First-principles data

r2SCAN meta-GGA run on Mg3Sc4Rh (space group P4/mmm, #123), neutral point defect V_Sc (13-fold site), 32-atom cell finished: electronic DOS in a window of about ±0.4 eV centered on the Fermi energy = 0.812 states/eV per atom, spin polarisation of the electronic states near the Fermi level = 11.97 %, largest atomic spin magnetic moment = 0.481 Bohr magnetons
HSE06 hybrid DFT run on RuO2 (space group Pa-3), As substituting for O, 1 in 16 finished: electronic DOS in a window of about ±0.4 eV centered on the Fermi energy = 0.288 states/eV per atom
HSE06 hybrid DFT run on Sr3Mg3In8 (space group Immm, #71), point defect Y_Sr (17-fold site), 16.7% Y finished: electronic DOS in a window of about ±0.4 eV centered on the Fermi energy = 0.315 states/eV per atom
MGGAC run on MgPt2Al (space group P4/mmm, #123), neutral point defect V_Al, 32-atom cell finished: electronic DOS in a window of about ±0.4 eV centered on the Fermi energy = 0.212 states/eV per atom
DFT-LDA run on Mo3RuN4 (space group P-6m2, #187) finished: electronic DOS in a window of about ±0.4 eV centered on the Fermi energy = 0.545 states/eV per atom
DFT (PBEsol) run on Re4Al11 (space group P-1, #2) finished: electronic DOS in a window of about ±0.4 eV centered on the Fermi energy = 0.223 states/eV per atom
DFT (PBEsol) run on FeRu2Ni2Cu (space group C2, #5) (remark: not the ground state) finished: electronic DOS in a window of about ±0.4 eV centered on the Fermi energy = 1.336 states/eV per atom, spin polarisation of the electronic states near the Fermi level = 4.08 %, largest atomic spin magnetic moment = 1.774 Bohr magnetons, mixing energy relative to Ru3Ni2Cu and Fe3Ni2Cu in the C2 structure = 45.92 meV/atom
DFT (PBEsol) run on RuCo2Cu (space group P4/mmm) finished: electronic DOS in a window of about ±0.4 eV centered on the Fermi energy = 1.216 states/eV per atom, spin polarisation of the electronic states near the Fermi level = -29.83 %, largest atomic spin magnetic moment = 1.691 Bohr magnetons
rev-vdW-DF2 run on MgAg5Bi2Se8 (space group I-4m2, #119), far pair finished: electronic DOS in a window of about ±0.4 eV centered on the Fermi energy = 0.533 states/eV per atom
DFT (PBEsol) run on B1 indium monoselenide, point defect Lu_In, 1 in 16 finished: electronic DOS in a window of about ±0.4 eV centered on the Fermi energy = 0.417 states/eV per atom
r2SCAN meta-GGA run on Cu9SbAs2S12 (space group I-42m, #121), point defect P_As, 1 in 4 finished: electronic DOS in a window of about ±0.4 eV centered on the Fermi energy = 0.181 states/eV per atom
HSE03 run on YNi3AlB (space group P6/mmm), neutral Ni-on-B antisite, 36-atom cell finished: electronic DOS in a window of about ±0.4 eV centered on the Fermi energy = 0.425 states/eV per atom
r²SCAN+SOC run on Ta5Mo3 (space group Pmm2, #25) finished: electronic DOS in a window of about ±0.4 eV centered on the Fermi energy = 0.874 states/eV per atom
DFT (PBEsol) run on MnFe7 (space group P4/mmm, #123) finished: electronic DOS in a window of about ±0.4 eV centered on the Fermi energy = 1.046 states/eV per atom, spin polarisation of the electronic states near the Fermi level = 40.90 %, largest atomic spin magnetic moment = 2.288 Bohr magnetons
DFT (PBEsol) run on Sr2TaNb4O9 (space group P4/mmm, #123) finished: electronic DOS in a window of about ±0.4 eV centered on the Fermi energy = 0.212 states/eV per atom
DFT (PBEsol) run on 4H(b)-tantalum diselenide, point defect Ni_Ta (site 2 of 2), 1 in 12 finished: electronic DOS in a window of about ±0.4 eV centered on the Fermi energy = 0.607 states/eV per atom, largest atomic spin magnetic moment = 0.000 Bohr magnetons
r2SCAN meta-GGA run on Zr2Pd2Cu2GaIn (space group P-4m2, #115) finished: electronic DOS in a window of about ±0.4 eV centered on the Fermi energy = 0.410 states/eV per atom
rev-vdW-DF2 run on TaW3SSe7 (space group Cm, #8), neutral point defect V_W (next to 2 S and 4 Se), 24-atom cell (remark: doubtful: the average over energy may be far from the value at the Fermi level itself, and can even change the other way) finished: electronic DOS in a window of about ±0.4 eV centered on the Fermi energy = 0.423 states/eV per atom
DFT (PBEsol) run on Ta2VC2Si (space group I4mm, #107) finished: electronic DOS in a window of about ±0.4 eV centered on the Fermi energy = 0.415 states/eV per atom
TASK run on SrTcO3 (space group Imma, #74), neutral point defect H_i, 30-atom cell finished: electronic DOS in a window of about ±0.4 eV centered on the Fermi energy = 0.548 states/eV per atom
WC run on NbMo7 (space group P4/mmm, #123), point defect W_Nb, 1 in 4 finished: electronic DOS in a window of about ±0.4 eV centered on the Fermi energy = 0.581 states/eV per atom
r2SCAN meta-GGA run on Sc4As3Te (space group Cmmm), P substituting for Te, 1 in 4 finished: electronic DOS in a window of about ±0.4 eV centered on the Fermi energy = 0.239 states/eV per atom
r²SCAN+SOC run on A15 Mo3Sn (space group Pm-3n), Lu substituting for Sn, 1 in 8 finished: electronic DOS in a window of about ±0.4 eV centered on the Fermi energy = 0.554 states/eV per atom
HSE06 hybrid DFT run on Pt (space group P63/mmc), (10-11) surface, 8.6 Å film finished: electronic DOS in a window of about ±0.4 eV centered on the Fermi energy = 0.919 states/eV per atom
HSE06 hybrid DFT run on Sn6Sb2TeSe3 (space group P-1, #2) finished: electronic DOS in a window of about ±0.4 eV centered on the Fermi energy = 0.403 states/eV per atom
DFT (PBEsol) run on ZnGa4Al5 (space group P-1), Sn substituting for Ga (site 2 of 2), 1 in 20 finished: electronic DOS in a window of about ±0.4 eV centered on the Fermi energy = 0.370 states/eV per atom
DFT (PBEsol) run on Y12In3Al (space group P4/mmm, #123) finished: electronic DOS in a window of about ±0.4 eV centered on the Fermi energy = 1.152 states/eV per atom
HSE06 hybrid DFT run on ScTiSnN (space group P-3m1, #164), neutral point defect V_Sc, 32-atom cell finished: electronic DOS in a window of about ±0.4 eV centered on the Fermi energy = 0.453 states/eV per atom
r²SCAN+rVV10 run on Ti2Rh9Cu (space group P4/mmm, #123), neutral point defect V_Ti, 48-atom cell finished: electronic DOS in a window of about ±0.4 eV centered on the Fermi energy = 0.952 states/eV per atom
r²SCAN+rVV10 run on Zr3Ti3Sn2Si (space group P-62m), Hf substituting for Zr, 1 in 9 finished: electronic DOS in a window of about ±0.4 eV centered on the Fermi energy = 0.564 states/eV per atom
HSE06 hybrid DFT run on Ta4VGe3 (space group I4/mcm, #140) finished: electronic DOS in a window of about ±0.4 eV centered on the Fermi energy = 0.376 states/eV per atom
DFT (PBEsol) run on La3Rh7Au2 (space group C2/m, #12), neutral point defect La_Rh (6-fold site), 36-atom cell finished: electronic DOS in a window of about ±0.4 eV centered on the Fermi energy = 0.740 states/eV per atom